Computed values

O₆WY₂ (space group No. 19), (120) face by band alignment (HSE06, as a correction to r2SCAN+rVV10) (remark: about 0.3 eV less on a face of like energy) => limiting barrier from rutile TiO2 by HSE06 -0.48 eV, barrier for holes from rutile TiO2 by HSE06 -0.48 eV
ZnInGa2As3Te (space group Pmn21), (010) surface by band alignment (HSE06, as a correction to r2SCAN+rVV10) => limiting barrier from rutile TiO2 by HSE06 -3.24 eV, barrier for holes from rutile TiO2 by HSE06 -3.24 eV, barrier for electrons from rutile TiO2 by HSE06 at the most stable face 0.90 eV